Calculated properties

Q: What does RPBE//rev-vdW-DF2 give for HCOOH* → HCOO* + H* on Ru(0001) precovered with 9.8 CO/nm² (1.02 nm² of surface per periodic cell) (remark: not checked against measurements)?
A: The ΔE_rxn (species adsorbed separately) is 0.02 eV.

Task: estimate the optB88-vdW//rev-vdW-DF2 result for CH2CH* dissociation into CH2* and CH* on Mo(321) (remark: not checked against measurements).
Answer: ΔE_rxn (species adsorbed separately) -0.11 eV